Computed values

| Compound | Symmetry | Functional | Volume [Å³ per atom] |
|---|---|---|---|
| Sr7Cu16MnO24 | C2 | r²SCAN+U | 13.0 |